crystal & case & method & remark & result \\
\hline
Ir(001) on Sb2O3(100) (valentinite structure) & - & r²SCAN+rVV10 & - & spacing 2.03 Å \\
Zr(0001) on ThO2(111) (fluorite structure) & - & r²SCAN+rVV10 & this method failed a lab check: a work of adhesion's change between two substrates & work of separation 1.57 J/m²; work of adhesion (at most twice the metal's surface energy) 1.57 J/m²; contact angle 101 degrees \\
WRh3 on AlP(110) & - & r²SCAN with HSE06 band edges & this method failed its lab check & electron barrier 0.69 eV; hole barrier 1.57 eV \\
Al (001)–anti-anatase-type Mo$_2$N (001) interface & - & r²SCAN+rVV10 & this method failed its lab check & work of separation 2.75 J/m²; work of adhesion (at most twice the metal's surface energy) 2.39 J/m²; contact angle 0 degrees \\
Sn (101) [I4$_1$/amd]/HoTl (110) [Pm$\bar{3}$m] interface & - & r²SCAN+rVV10 & - & work of separation 1.64 J/m²; shortest distance across 2.92 Å; contact potential 0.34 eV \\
Th (100) [Fm$\bar{3}$m]/Nb$_3$Te$_4$ (10$\bar{1}$0) [P6$_3$/m] interface & - & r²SCAN+rVV10 & - & work of separation 2.08 J/m²; shortest distance across 3.21 Å; contact potential -0.37 eV \\
F-43m CdTe(100) on Pm-3m Mg3NF3(100) & - & r²SCAN+rVV10 & - & work of separation 0.47 J/m²; shortest distance across 2.35 Å; interface dipole 1.01 eV \\
two-layer LaOBr slab & - & r²SCAN+rVV10 & this method failed a lab check: normal stiffness & normal stiffness 56.0 GPa/nm \\
Sm (0001) [P6$_3$/mmc]/CaF$_2$ (110) [Fm$\bar{3}$m] interface & - & r²SCAN+rVV10 & - & shortest distance across 2.39 Å; interface dipole 2.19 eV \\
film of NiSi$_2$ on CdSe (0001) & - & r²SCAN with HSE06 band edges & this method failed a lab check: a barrier's change between two contacts on one III–V crystal; this method failed a lab check: a barrier's change between two nitrides or other such compounds on Si or Ge & electron barrier 0.02 eV; hole barrier 1.40 eV \\
amorphous SiO2/largely crystalline HfO2 with an oxide layer of 50% Al and 50% B & - & r2SCAN meta-GGA & a learned potential made the glass & threshold shift 0.003 V; added thickness 2.056 Å; energy per cation from its crystalline oxide 0.246 eV \\
monolayer GaSe stacked on monolayer TeO$_2$ & - & r²SCAN+rVV10 with HSE06 band edges & this method failed a lab check: barrier for holes & hole barrier from the lower sheet into the upper -0.297 eV \\
crystalline WZn on amorphous Al2O3 with 2 O/nm² between them & - & r2SCAN meta-GGA & a learned potential made the glass; this method failed its lab check & effective work function 4.580 eV \\
Co (0001)–M′-fergusonite-type YTaO$_4$ ($\bar{1}$11) interface & - & r²SCAN+rVV10 & - & spacing 1.66 Å \\
film of W$_5$Si$_3$ on GaN (10$\bar{1}$0) & - & r²SCAN with HSE06 band edges & this method failed its lab check & electron barrier 0.67 eV; hole barrier 2.49 eV \\
Ca$_3$PN (110) [Pm$\bar{3}$m] covered by Ca$_3$GeO (001) [Imma] & - & r²SCAN+rVV10 with HSE06 band edges & - & valence offset (film less substrate) 0.98 eV; conduction offset (film less substrate) -0.03 eV \\
AlGaAs (Al fraction 0.4375)/AlAsP (P fraction 0.1875) heterojunction on GaAs(001) & - & HSE06+SOC & - & electron barrier from the first layer into the second -0.356 eV; hole barrier from the first layer into the second 0.400 eV; computed first layer's gap 1.916 eV; computed second layer's gap 1.959 eV \\
Ir (111)–ZrO$_2$ (101) (tetragonal zirconia type) interface & - & r²SCAN+rVV10 with HSE06 band edges & - & electron barrier 2.42 eV \\
Cl as an interstitial at the interface of PtSi(001) on Si(001) & 0.84×10¹⁴ per cm² & r2SCAN meta-GGA & another sort of site lies lower; the Fermi level reaches a band edge; an idealized interface; this method failed its lab check & electron barrier 0.69 eV; hole barrier 0.09 eV \\
NiAl (110)–rock salt-type HfC (001) interface & - & r²SCAN+rVV10 & - & work of separation 2.36 J/m²; work of adhesion (at most twice the metal's surface energy) 2.36 J/m²; contact angle 80 degrees; spacing 2.22 Å \\
film of HfRh on GaAs (001) & - & r2SCAN meta-GGA & - & interface energy 0.59 J/m² \\
MgAl2Se4 on HfNI & - & r²SCAN+rVV10 with HSE06 band edges & - & electron barrier from the lower sheet into the upper 0.580 eV \\
NbO$_2$ (100) [I4$_1$/a] covered by C (110) [Fd$\bar{3}$m] & - & r²SCAN+rVV10 with HSE06 band edges & - & valence offset (film less substrate) 0.61 eV; conduction offset (film less substrate) 4.40 eV \\
Au(001) on LaAlO3(10−10) (rhombohedral perovskite structure) & - & r²SCAN+rVV10 with HSE06 band edges & - & electron barrier 2.30 eV \\